DFT results

PBEsol on HSE06 geometries predicts that a Si dangling bond (backed by three Si, a model of the Pb1 centre) (charge 0; spin moment 1 μB; 0.6 Å into the Si from the interface; nearest its centre are Si at 0.0 Å, Si at 2.3 Å and Si at 2.3 Å) in a stack of (001) silicon with a nitrided SiO2 dielectric (remark: atoms' shifts narrowly missed their lab check; one small model of the interface) has an initial-state contribution to the defect-induced Si 2p binding-energy shift of an atom 3.6 Å from the defect's center of 0.02 eV, an initial-state contribution to the defect-induced O 1s binding-energy shift of an atom 3.7 Å from the defect's center of 0.00 eV, an initial-state contribution to the defect-induced Si 2p binding-energy shift of an atom 3.7 Å from the defect's center of 0.04 eV, a defect-induced Si 2p XPS binding energy shift in the initial-state approximation, averaged over 3 atoms located 3.9 Å from the center of the defect of 0.00 eV, an initial-state contribution to the defect-induced Si 2p binding-energy shift of an atom 4.0 Å from the defect's center of 0.00 eV and an initial-state contribution to the defect-induced Si 2p binding-energy shift of an atom 4.1 Å from the defect's center of -0.01 eV.

PBEsol on HSE06 geometries predicts that a Si dangling bond (backed by two Si and one O) (charge 0; spin moment 1 μB; 0.4 Å into the Si from the Si/SiO2 interface at the channel's upper face; nearest its centre are Si at 0.0 Å, O at 1.7 Å and Si at 2.3 Å) in a stack of film of HfO2 on nitrided-SiO2/Si(001) (remark: atoms' shifts narrowly missed their lab check; one small model of the interface) has a defect-induced Si 2p XPS binding energy shift in the initial-state approximation, averaged over 2 atoms located 4.1 Å from the center of the defect of 0.01 eV and a defect-induced O 1s XPS binding energy shift in the initial-state approximation, averaged over 2 atoms located 4.1 Å from the center of the defect of 0.01 eV.

PBEsol on HSE06 geometries gives an O vacancy (charge +2; 5.4 Å into the amorphous SiO2 from the interface at the Si face (0001) of 4H-SiC; nearest its centre are Si at 2.5 Å, O at 2.5 Å and O at 2.6 Å) in a stack of nitrided SiO2 on the (0001) and (000-1) faces of 4H-SiC (remark: atoms' shifts narrowly missed their lab check; one small model of the interface; atoms move off their sites) an initial-state contribution to the defect-induced Si 2p binding-energy shift of an atom 2.5 Å from the defect's center of 2.84 eV, an initial-state contribution to the defect-induced O 1s binding-energy shift of an atom 2.5 Å from the defect's center of 2.78 eV, an initial-state contribution to the defect-induced O 1s binding-energy shift of an atom 2.6 Å from the defect's center of 1.99 eV, an initial-state O 1s core-electron binding energy shift (ΔCEBE) induced by the defect on one atom lying 2.7 Å from its centre, the lower in value of 2 classes at that radius of 1.27 eV, a defect-induced ΔEB(O 1s) (initial state, one atom 2.7 Å from the defect center, higher of 2 distinct values there) of 1.59 eV and an initial-state O 1s core-electron binding energy shift (ΔCEBE) induced by the defect on one atom lying 2.8 Å from its centre, the lower in value of 2 classes at that radius of 1.30 eV.